Simulation summary

HISS gives Fe8Co2Si (#12) a calculated electronic band gap of 0.00 eV. r2SCAN+SOC gives CaNiGa2 (#63) a calculated electronic band gap of 0.00 eV. PBEsol predicts that MgPt5Pd2 (#139) has a calculated electronic band gap of 0.00 eV. HSE06 gives the (100) surface of CaZrIr2Al (I-4m2) (6.3 Å film) a calculated electronic band gap of 0.00 eV. HSE06 gives the (001) facet of CaMg4Pd2 (#136) (film thickness 11.0 Å) a calculated electronic band gap of 0.00 eV. rVV10 predicts that an isolated sheet of uranyl metaborate (#5) (1L) has a calculated electronic band gap of 2.39 eV. LDA predicts that MgMoN2 (P63/mmc) has a calculated electronic band gap of 0.74 eV. HSE06+D3 gives a sheet of Tl2O2ClBr (Pmm2) (3 layers) a calculated electronic band gap of 1.40 eV. HSE12s predicts that a sheet of Hf5Se6Te4 (Cm) (2 layers) has a calculated electronic band gap of 0.36 eV. HSEsol predicts that the (010) surface of In2Al2PSb3 (Cm) (10.9 Å film) has a calculated electronic band gap of 1.23 eV. GAM gives the (110) facet of VMo2 (#63) (film thickness 12.0 Å) a calculated electronic band gap of 0.00 eV. HSE06 gives the (001) facet of BaNiGe (#64) (film thickness 3.9 Å) a calculated electronic band gap of 0.98 eV.